First-principles data

formula; space group; system; method; remark; result
Zr3Fe; Cmcm; (100) surface, 4.9 Å film; MACE-MPA-0 (machine-learned potential); -; surface energy 1.8 J/m2
GaSBr; Pmn21; 2D slab, 3 layers; r2SCAN+D3(BJ); -; electron affinity 4.2 eV
cesium vanadium fluoride (Cs2VF4); I4/mmm; (1 0 0) surface, 6.3 Å film; GGA-PBEsol; not the ground state; magnetic moment 0.4 μB/atom
Al5GaAs4Sb2; P2; neutral native Ga interstitial (Ga_i), 24-atom cell, from the pure elements; HSE06; doubtful: it includes the strain energy of another functional's geometry; formation energy 2.7 eV
thallium indium iodide (TlIn4I5); C2/m; -; HSE06; -; "calculated widest gap near the Fermi level 1.885 eV; calculated gap between filled and empty levels 1.885 eV"
calcium indium germanide (CaIn2Ge2); P-3m1; (11-20) surface, 6.6 Å film; r2SCAN+D3(BJ)-ATM; -; density of states within about 0.2 eV of the Fermi level 0.283 states/eV per atom
cesium potassium indium chloride (Cs2KInCl6); Fm-3m; -; PET-OMat-S (machine-learned potential); -; volume 35 Å³/atom
lead cadmium selenide (Pb2CdSe3); P-3m1; -; GGA-PBEsol; -; "elastic constant C13 46.85 GPa; elastic constant C33 81.87 GPa; elastic constant C44 30.74 GPa; Poisson's ratio (Hill average) 0.324; longitudinal speed of sound in a polycrystal 3.358 km/s; transverse speed of sound in a polycrystal 1.714 km/s"
Ge2Si; P-3m1; (10-10) surface, 10.3 Å film, hydrogen-capped; r²SCAN; -; ionization potential 4.7 eV
Ta3WMo2 intermetallic; Cmmm; (1 0 0) surface, 11.5 Å film; r2SCAN+SOC; -; work function 4.8 eV
copper arsenide (Cu4As); I4/m; (1 1 0) surface, 8.2 Å film; r²SCAN; -; "mean distance to the nearest neighbour 2.489 Å; distance between the film's outermost nuclei 6.846 Å; shortest distance between two atoms 2.451 Å"
hafnium zirconium tantalum selenide (HfZr2TaSe8); C2/m; -; rVV10; -; density of states within about 0.4 eV of the Fermi level 0.329 states/eV per atom
SnSi3CGe3; R3m; (11-20) surface, 5.7 Å film; r²SCAN; -; calculated band gap 0.0 eV
Zr5Ga3 intermetallic; I4/mcm; (1 0 1) surface, 4.8 Å film; HSE06; -; density of states within about 0.2 eV of the Fermi level 0.648 states/eV per atom
VMo3S3Te5; P1; neutral native S interstitial (S_i), 24-atom cell; HSE06; doubtful: the cells may differ in a second way, such as a distortion that only some of them made, so their differences needn't come from the stated change; density of states within about 0.4 eV of the Fermi level 0.208 states/eV per atom
Mo2Si3C5; Imm2; (010) surface, 15.3 Å film; MS1; -; density of states within about 0.2 eV of the Fermi level 0.489 states/eV per atom